First-principles data

r²SCAN run on BeNi2CoSi2 [P-3m1] finished: net magnetic moment = 0.00 μB per atom